First-principles data

| Crystal | Case | Method | Remark | Number of free carriers per dopant in the host's bands |
|---|---|---|---|---|
| anatase TiO2 (I41/amd) with Sn on 6.25% of the Ti sites (1.8×10²¹ cm⁻³) | periodic array of neutral dopants, at the undoped r2SCAN lattice, no spin-orbit coupling | TASK on r²SCAN geometries | not checked against measurements | 0.00 |